| Crystal | Space group | System | Method | Substitution energy [eV] |
|---|---|---|---|---|
| Y2HfN3 | P-3m1 | Ta_{Hf} center, 1 out of 4 | GGA-PBEsol | 1.65 |